Within r2SCAN+rVV10, CdMgTeSe [Cc] is found to have a Mg phonon band center of 239 cm⁻¹, a Cd phonon band center of 96 cm⁻¹, a Te phonon band center of 103 cm⁻¹ and a Se phonon band center of 138 cm⁻¹. MgSrP2O7 [P2_1/c] was studied in r²SCAN, where its Sr phonon band center equals 130 cm⁻¹, its Mg phonon band center equals 322 cm⁻¹, its P phonon band center equals 648 cm⁻¹ and its O phonon band center equals 520 cm⁻¹. Within r²SCAN, LiCuO2 [C2/m] is found to have a Li phonon band center of 320 cm⁻¹, a Cu phonon band center of 283 cm⁻¹ and an O phonon band center of 445 cm⁻¹. Within r²SCAN, CoAlCr4S8 [F-43m] is found to have a Co phonon band center of 165 cm⁻¹, an Al phonon band center of 319 cm⁻¹, a Cr phonon band center of 234 cm⁻¹ and a S phonon band center of 277 cm⁻¹. BiSr4O6 [R-3c] was studied in r²SCAN, where its mean phonon frequency equals 214 cm⁻¹, its ΘD from the first moment of the phonon DOS equals 411 K, its max. phononic bandgap width equals 0 cm⁻¹, its zero-point vibrational energy equals 39.8 meV/atom and its specific heat at constant volume at 298 K equals 0.376 kJ/(kg K). TiCaO3 [P2_1/c] was studied in r²SCAN, where its Ca phonon band center equals 219 cm⁻¹, its Ti phonon band center equals 352 cm⁻¹ and its O phonon band center equals 425 cm⁻¹. Cs4Mn3Cl10 [I4/mmm] was studied in r2SCAN+U+rVV10, where its Cs phonon band center equals 61 cm⁻¹, its Mn phonon band center equals 146 cm⁻¹ and its Cl phonon band center equals 144 cm⁻¹. Within r2SCAN+rVV10, Sn3Se4 [R-3m] is found to have a Sn phonon band center of 98 cm⁻¹ and a Se phonon band center of 118 cm⁻¹. Ga2AlCrO6 [R3] was studied in r2SCAN+U, where its Ga phonon band center equals 236 cm⁻¹, its Al phonon band center equals 414 cm⁻¹, its Cr phonon band center equals 336 cm⁻¹ and its O phonon band center equals 503 cm⁻¹. Within r2SCAN+rVV10, ZnCaBaAs2 [Cmc2_1] is found to have a Ba phonon band center of 84 cm⁻¹, a Ca phonon band center of 187 cm⁻¹, a Zn phonon band center of 128 cm⁻¹ and an As phonon band center of 144 cm⁻¹. Within r2SCAN+U, RbWO8P2 [P2_1/c] is found to have a Rb phonon band center of 77 cm⁻¹, a W phonon band center of 182 cm⁻¹, a P phonon band center of 651 cm⁻¹ and an O phonon band center of 512 cm⁻¹. Within r²SCAN, Ba2SrUO6 [P21/c] is found to have a Ba phonon band center of 94 cm⁻¹, a Sr phonon band center of 154 cm⁻¹, a U phonon band center of 168 cm⁻¹ and an O phonon band center of 334 cm⁻¹.